* aminated monoclinic HfO2(001), with 3.8 bridging NH2 and 3.8 bridging OH per nm², reaction N-H* + Ru(EtCp)2 → N-Ru(EtCp)* + EtCpH (Ru(EtCp)2 = bis(ethylcyclopentadienyl)ruthenium), 1.06 nm² cell: optB88-vdW//r2SCAN+rVV10 (remark: not checked against measurements; the slab has a lower form) reaction energy from the separated reactants to the adsorbed products 0.64 eV, energy of the separated products relative to the separated reactants 1.51 eV, product desorption energy 0.86 eV